First-principles data

When the (0 0 1) surface of tetragonal BaO2 (space group #139) (3.5 Å film) is calculated with MS2, the ionization potential is 4.44 eV. When the (100) surface of CdSiO3 (space group C2/m) (6.7 Å film) is calculated with GGA-PBE, the ionization potential is 6.97 eV.